First-principles data

crystal; symmetry; case; theory; remark; result
CaAgF4; C2/c; neutral F interstitial, 24-atom cell; DFT-PBEsol; -; "cell spin magnetic moment 1 Bohr magnetons; largest single-site spin moment (m_max) 0.524 Bohr magnetons"
trirutile-type NiO6Ta2; -; cadmium dopant on a nickel site, 1-in-4 replacement; r²SCAN+rVV10; -; "cell spin magnetic moment 6 Bohr magnetons; largest single-site spin moment (m_max) 1.694 Bohr magnetons"
tetragonal AgCdCuSiTe4; I-4, tetragonal; gallium dopant on a cadmium site, 1-in-5 replacement; AM05; doubtful; "cell spin magnetic moment 0.000 Bohr magnetons; largest single-site spin moment (m_max) 0.000 Bohr magnetons"
rhombohedral strontium chromium selenide SrCr4Se8; R-3m, rhombohedral; tantalum dopant on a chromium site (site 1 of 2), 1-in-8 replacement; hybrid DFT (HSE06); -; "cell spin magnetic moment 19.62 Bohr magnetons; largest single-site spin moment (m_max) 3.041 Bohr magnetons"
monoclinic lithium lanthanum bismuth selenide Li2LaBiSe4; P2/m, monoclinic; antimony dopant on a selenium site (next to 2 Bi, 1 La and 3 Li), 1-in-16 replacement; r²SCAN+D3(BJ); doubtful; "cell spin magnetic moment 0.107 Bohr magnetons; largest single-site spin moment (m_max) 0.044 Bohr magnetons"
LiFeC2O6; R-3; H substituting for O, 1 in 24; DFT (r2SCAN); not the ground state; "cell spin magnetic moment 19 Bohr magnetons; largest single-site spin moment (m_max) 4.093 Bohr magnetons"
indium antimonide InSb; -; niobium dopant on an indium site, 1-in-16 replacement; DFT-PBEsol; doubtful: the moment doesn't fit the electron count, so bands are partly filled on this k-mesh; "cell spin magnetic moment 1.75 Bohr magnetons; largest single-site spin moment (m_max) 1.137 Bohr magnetons"
orthorhombic strontium lead titanium oxide SrPb3Ti4O12; Amm2, orthorhombic; gallium dopant on a lead site (site 1 of 3), 1-in-6 replacement; r²SCAN+rVV10; doubtful: it relaxed to a cell whose proportions differ from the given one's by over 8%; "cell spin magnetic moment 1 Bohr magnetons; largest single-site spin moment (m_max) 0.227 Bohr magnetons"
stannite Cu2CdGeSe4; I-42m; Sc substituting for Cd, 1 in 5; DFT (r2SCAN); -; "cell spin magnetic moment 0.926 Bohr magnetons; largest single-site spin moment (m_max) 0.282 Bohr magnetons"
2H-AgAlO2; -; platinum dopant on a silver site, 1-in-8 replacement; LC-ωPBE; doubtful; "cell spin magnetic moment 0.500 Bohr magnetons; largest single-site spin moment (m_max) 0.267 Bohr magnetons"
In3P2Sb; P3m1; neutral P interstitial, 48-atom cell; r²SCAN+D4; doubtful: the moment doesn't fit the electron count, so bands are partly filled on this k-mesh; "cell spin magnetic moment 0.556 Bohr magnetons; largest single-site spin moment (m_max) 0.147 Bohr magnetons"
double perovskite AlO6Sr2Ta; Fm-3m, cubic; indium dopant on a tantalum site, 1-in-4 replacement; hybrid DFT (HSE06); doubtful; "cell spin magnetic moment 0.500 Bohr magnetons; largest single-site spin moment (m_max) 0.047 Bohr magnetons"
AgAlTe2; I-42d; Fe substituting for Al, 1 in 8; DFT (r2SCAN); -; "cell spin magnetic moment 5 Bohr magnetons; largest single-site spin moment (m_max) 3.638 Bohr magnetons"
tetragonal AsBeHSr; P4/nmm, tetragonal; neutral arsenic-on-beryllium antisite defect, cell size N_atoms = 32; DFT (r2SCAN); doubtful; "cell spin magnetic moment 0.258 Bohr magnetons; largest single-site spin moment (m_max) 0.053 Bohr magnetons"
tetragonal MoO4Sr; -; cerium dopant on a strontium site, 1-in-4 replacement; DFT-PBEsol; -; "cell spin magnetic moment 2 Bohr magnetons; largest single-site spin moment (m_max) 0.868 Bohr magnetons"
monoclinic cesium chromium sulfide CsCr5S8; C2/m, monoclinic; chlorine dopant on a sulfur site (site 1 of 4), Cl doping level: 12.5%; r²SCAN+rVV10; not the ground state; "cell spin magnetic moment 16 Bohr magnetons; largest single-site spin moment (m_max) 3.198 Bohr magnetons"
1T-PtS2; P-3m1; V substituting for Pt, 11.1% V; DFT (LDA); doubtful; cell spin magnetic moment 1.061 Bohr magnetons
tetragonal FPrS; P4/nmm, tetragonal; oxygen dopant on a fluorine site, O doping level: 12.5%; MVS; -; "cell spin magnetic moment 15 Bohr magnetons; largest single-site spin moment (m_max) 1.805 Bohr magnetons"
orthorhombic magnesium zinc hafnium oxide MgZnHfO4; Imma, orthorhombic; neutral magnesium-on-hafnium antisite defect, cell size N_atoms = 28; DFT-PBEsol; doubtful: the moment doesn't fit the electron count, so bands are partly filled on this k-mesh; "cell spin magnetic moment 1.16 Bohr magnetons; largest single-site spin moment (m_max) 0.157 Bohr magnetons"
orthorhombic strontium calcium molybdenum nitride Sr2CaMoN4; Pmn2_1, orthorhombic; neutral vacant strontium site, cell size N_atoms = 32; r²SCAN+rVV10; -; "cell spin magnetic moment 2 Bohr magnetons; largest single-site spin moment (m_max) 0.403 Bohr magnetons"
orthorhombic AlAs6In6P; Imm2, orthorhombic; neutral vacant indium site (site 1 of 3), cell size N_atoms = 28; mBEEF; doubtful: the moment doesn't fit the electron count, so bands are partly filled on this k-mesh; "cell spin magnetic moment 0.854 Bohr magnetons; largest single-site spin moment (m_max) 0.183 Bohr magnetons"
monoclinic Mg3S4Se2Zn3; Cm, monoclinic; phosphorus dopant on a selenium site (next to 2 Mg and 2 Zn), 1-in-6 replacement; DFT-PBEsol; -; "cell spin magnetic moment 1 Bohr magnetons; largest single-site spin moment (m_max) 0.356 Bohr magnetons"
orthorhombic silver cobalt gallium fluoride AgCo2GaF8; Cmmm, orthorhombic; neutral vacant cobalt site, cell size N_atoms = 24; mTASK; not the ground state; "cell spin magnetic moment 11 Bohr magnetons; largest single-site spin moment (m_max) 3.261 Bohr magnetons"
orthorhombic Br2Li5N; Immm, orthorhombic; tellurium dopant on a bromine site, 1-in-8 replacement; DFT (r2SCAN); -; "cell spin magnetic moment 1 Bohr magnetons; largest single-site spin moment (m_max) 0.246 Bohr magnetons"
CaWO4; C2/c; Zr substituting for Ca, 1 in 4; r²SCAN+D3(BJ); doubtful: the moment doesn't fit the electron count, so bands are partly filled on this k-mesh; "cell spin magnetic moment 1.261 Bohr magnetons; largest single-site spin moment (m_max) 0.471 Bohr magnetons"
tetragonal manganese nitride Mn3N2; P4/mmm, tetragonal; zinc dopant on a manganese site (5-fold site), 1-in-24 replacement; HSEsol; -; "cell spin magnetic moment 4.85 Bohr magnetons; largest single-site spin moment (m_max) 3.882 Bohr magnetons"
monoclinic AlNbO4; C2/m, monoclinic; zirconium dopant on an aluminum site, 1-in-6 replacement; r²SCAN+rVV10; -; "cell spin magnetic moment 1 Bohr magnetons; largest single-site spin moment (m_max) 0.318 Bohr magnetons"
2H-AlCuO2; -; zirconium dopant on a copper site, 1-in-8 replacement; DFT (r2SCAN); doubtful: the moment doesn't fit the electron count, so bands are partly filled on this k-mesh; "cell spin magnetic moment 1.56 Bohr magnetons; largest single-site spin moment (m_max) 0.341 Bohr magnetons"
monoclinic barium strontium calcium selenide Ba2SrCaSe4; P2/m, monoclinic; neutral barium self-interstitial, cell size N_atoms = 32; r²SCAN+D3(BJ); doubtful: the moment doesn't fit the electron count, so bands are partly filled on this k-mesh; "cell spin magnetic moment 0.833 Bohr magnetons; largest single-site spin moment (m_max) 0.128 Bohr magnetons"
monoclinic cesium lithium iodide Cs2Li3I5; C2/m, monoclinic; tellurium dopant on an iodine site (3-fold site), Te doping level: 20%; DFT-PBEsol; -; "cell spin magnetic moment 1 Bohr magnetons; largest single-site spin moment (m_max) 0.435 Bohr magnetons"
orthorhombic MoSSe3W; Pmm2, orthorhombic; phosphorus dopant on a sulfur site, 1-in-8 replacement; rVV10; doubtful; "cell spin magnetic moment 0.250 Bohr magnetons; largest single-site spin moment (m_max) 0.043 Bohr magnetons"
trigonal barium strontium niobium oxide Ba3SrNb2O9; P-3m1, trigonal; selenium dopant on a niobium site, 1-in-4 replacement; vdW-DF2; -; "cell spin magnetic moment 1 Bohr magnetons; largest single-site spin moment (m_max) 0.182 Bohr magnetons"